Calculated properties

Calculations on Pt2Se10Sn2Ta [P-3m1, #164] (-0.8% strain applied along the [1-100] axis) with SCAN+rVV10 yield an electronic DOS in a window of about ±0.4 eV centered on the Fermi energy of 0.190 states/eV per atom.
With DFT-LDA, we obtain for SSc5Se4Si [C2/m, #12] (-2% biaxial strain parallel to (001)) an electronic DOS in a window of about ±0.4 eV centered on the Fermi energy of 0.244 states/eV per atom.
With r2SCAN meta-GGA, we obtain for FeMnNi9Pt [P4mm, #99] an electronic DOS in a window of about ±0.4 eV centered on the Fermi energy of 0.812 states/eV per atom, a spin polarization P close to the Fermi level of -57.30 % and a highest spin magnetic moment among all atomic sites of 3.615 Bohr magnetons.
With DFT-LDA, we obtain for CrF6K [R-3, #148] (↑↑↓ spin order) an electronic DOS in a window of about ±0.4 eV centered on the Fermi energy of 0.522 states/eV per atom, a spin polarization P close to the Fermi level of 31.42 %, a highest spin magnetic moment among all atomic sites of 0.784 Bohr magnetons and an E − E(FM start) of 34.13 meV per Cr atom.
With r²SCAN+SOC, we obtain for NbTa6W5 [Immm, #71] an electronic DOS in a window of about ±0.4 eV centered on the Fermi energy of 0.862 states/eV per atom.
With DFT (PBEsol), we obtain for AgBi2HgSr2 [P3m1, #156] (-1.5% biaxial strain parallel to (0001)) an electronic DOS in a window of about ±0.4 eV centered on the Fermi energy of 0.285 states/eV per atom, an elastic strain energy of 3.444 meV per atom and an avg. in-plane stress (+ = tension) of -1.321 GPa.
With HSE06 hybrid DFT, we obtain for Sr3Fe2O4Cl2 [I4/mmm] (remark: doubtful: the run may have ended in a false, metastable or unconverged electronic or spin state) an electronic DOS in a window of about ±0.4 eV centered on the Fermi energy of 0.081 states/eV per atom and a spin polarization P close to the Fermi level of -99.99 %.
Calculations on I2O [I41/amd, #141] (under 0.5 GPa pressure) with TM yield an electronic DOS in a window of about ±0.4 eV centered on the Fermi energy of 0.607 states/eV per atom.
Calculations on C2N3Ti8 [C2/m, #12] with SCAN yield an electronic DOS in a window of about ±0.4 eV centered on the Fermi energy of 0.505 states/eV per atom.
Calculations on CaGaGe [P63/mmc] (on the lattice of CaGaPb) with WC yield an electronic DOS in a window of about ±0.4 eV centered on the Fermi energy of 0.278 states/eV per atom.
With r2SCAN meta-GGA, we obtain for MgRhRuZr [P-42m, #111] an electronic DOS in a window of about ±0.4 eV centered on the Fermi energy of 0.485 states/eV per atom.
Calculations on Ge4Ni6Pt [P3m1, #156] with r²SCAN-L yield an electronic DOS in a window of about ±0.4 eV centered on the Fermi energy of 0.578 states/eV per atom.
With DFT (PBEsol), we obtain for GaPu [I4/mmm, #139] an electronic DOS in a window of about ±0.4 eV centered on the Fermi energy of 2.362 states/eV per atom, a spin polarization P close to the Fermi level of 76.37 % and a highest spin magnetic moment among all atomic sites of 4.986 Bohr magnetons.
With optPBE-vdW, we obtain for CuFeGa2Ir2Ti2 [I222, #23] an electronic DOS in a window of about ±0.4 eV centered on the Fermi energy of 0.380 states/eV per atom.
With N12, we obtain for Ge3NiPdRu2Si [Pm, #6] an electronic DOS in a window of about ±0.4 eV centered on the Fermi energy of 0.394 states/eV per atom.
Calculations on Al3Ga3Ir2Rh4 [Pmmm, #47] (+2.4% strain applied along the [100] axis) with HSE12 (remark: doubtful: the average over energy may be far from the value at the Fermi level itself, and can even change the other way) yield an electronic DOS in a window of about ±0.4 eV centered on the Fermi energy of 0.210 states/eV per atom.
Calculations on Nb4Ru4CN3 [Amm2] with DFT (PBEsol) yield an electronic DOS in a window of about ±0.4 eV centered on the Fermi energy of 0.668 states/eV per atom and a ΔE relative to the I4mm configuration of -3.369 meV per atom.
With TM, we obtain for Ti4CoNiAl5 [Pm] (-2% biaxial strain in the (010) plane) an electronic DOS in a window of about ±0.4 eV centered on the Fermi energy of 0.584 states/eV per atom.
With HSEsol, we obtain for Al5Co2Ir2Ni [P1, #1] (ordered, space group P1) (remark: doubtful: a missing or small moment may come from starting with too little spin, or none) an electronic DOS in a window of about ±0.4 eV centered on the Fermi energy of 0.257 states/eV per atom.
With DFT (PBEsol), we obtain for As2Nb [Pa-3, #205] an electronic DOS in a window of about ±0.4 eV centered on the Fermi energy of 1.250 states/eV per atom and an energy per atom referenced to the C2/m structure of 776.8 meV per atom.
Calculations on AlGaIn5Sb7 [R3m, #160] (lattice parameters set to In5GaAlAs7 values) with DFT (PBEsol) yield an electronic DOS in a window of about ±0.4 eV centered on the Fermi energy of 0.442 states/eV per atom.
With DFT-LDA, we obtain for AlFe2Zn [I4/mmm, #139] ((110)-layered antiferromagnetic order) an electronic DOS in a window of about ±0.4 eV centered on the Fermi energy of 1.057 states/eV per atom, a spin polarization P close to the Fermi level of 13.86 % and a highest spin magnetic moment among all atomic sites of 2.040 Bohr magnetons.
Calculations on Ni13CoIr2 [P4/mmm] with rev-vdW-DF2 yield an electronic DOS in a window of about ±0.4 eV centered on the Fermi energy of 1.686 states/eV per atom, a spin polarization P close to the Fermi level of -42.38 % and a highest spin magnetic moment among all atomic sites of 1.707 Bohr magnetons.
With TM, we obtain for C20H20F6O4PS12 [P-1] an electronic DOS in a window of about ±0.4 eV centered on the Fermi energy of 0.068 states/eV per atom.